First-principles data

We ran DFT-LDA on a neutral Al vacancy (VAl) (site 1 of 2) in AlInO3 in R3 (40-atom cell, chemical potentials of the pure elements) (remark: doubtful: it includes the strain energy of another functional's geometry) and found that its ΔE_f is 13.27 eV. When a neutral Cs self-interstitial (Cs_i) in HgLiCsSe2 in C2/m (30-atom cell, chemical potentials of the pure elements) is calculated with PET-OMAD-S (machine-learned potential), the ΔE_f is 0.42 eV. We ran SevenNet-l3i5 (machine-learned potential) on a neutral S vacancy (VS) (site 2 of 2) in Sc4SeS3 in P6_3/mmc (48-atom cell, chemical potentials of the pure elements) and found that its ΔE_f is 4.03 eV. When a neutral Si vacancy (VSi) (site 11 of 12) in GeSi3 in Pm (supercell of 32 atoms, under germanium-rich conditions) is calculated with hybrid DFT (HSE06) (remark: doubtful: it includes the strain energy of another functional's geometry), the ΔE_f is 4.03 eV. When a neutral P antisite on the vanadium site (P_V) in CrVO4-type PVO4 in Cmcm (36-atom cell, chemical potentials of the pure elements) is calculated with DFT (r2SCAN) (remark: not the ground state), the ΔE_f is 5.78 eV. When a neutral Ge antisite on the Si site (GeSi) (site 1 of 5) in Ge2Si9C in Cm (48-atom cell, chemical potentials of the pure elements) is calculated with DFT-LDA (remark: doubtful: it includes the strain energy of another functional's geometry), the ΔE_f is 0.20 eV. We ran hybrid DFT (HSE06) on a neutral Se vacancy (VSe) (next to 2 Mo and 1 Nb) in a sheet of MoNbSe4 (36-atom cell, chemical potentials of the pure elements) (remark: doubtful: it includes the strain energy of another functional's geometry) and found that its ΔE_f is 2.50 eV. We ran DFT (PBEsol) on a neutral H interstitial in La2H5 in I41/amd (28-atom cell, H-rich) and found that its ΔE_f is -0.50 eV.